DFT results

aqueous conversion of [Te(HO2)2(OH)2(H2O)] (distorted square pyramidal, singlet, ligand bound by 2 O, protonated at O ×2) to [Te(HO2)2(OH)2] (seesaw, singlet, ligand bound by 2 O, protonated at O ×2), balanced by liquid water; ligand, in any protonation state: peroxide by LC-ωPBE-D3(BJ)/SMD//B3LYP-D4 with no outer waters (remark: not checked against measurements) → standard Gibbs free energy change at 25 °C -9.5 kJ mol⁻¹
Ge3N4 in P63/m, β-Si3N4-type structure, in tension along [10-10], other stresses relaxed by r2SCAN (remark: not checked against measurements; the crystal gives way abruptly) → nominal tensile strain at the stress maximum 22.5 %
ferroelectric LiNbO3 in R3c, interstitial Ta by DD-RSH-CAM (remark: a lower state may be missing; spin-orbit coupling matters here, and is left out; less sure for a partly filled d or f shell; the guest may have taken a host atom's site; this method missed its lab check) → (4+/3+) CTL below the CBM 1.04 eV
amorphous InGaZnO4 quenched at 270 K/ps, O atom (bonded to 1 In, 1 Ga and 2 Zn; 2.75 Å from the defect) at interstitial H (charge +1; as a hydroxyl; nearest metals Zn at 2.3 Å, Zn at 2.5 Å, Ga at 2.7 Å, Ga at 3.0 Å and In at 3.0 Å) by r2SCAN (remark: such values missed their lab check; a learned potential made the glass) → ¹⁷O quadrupole coupling C_Q (eQV_zz/h) -3.13 MHz, ηQ 0.59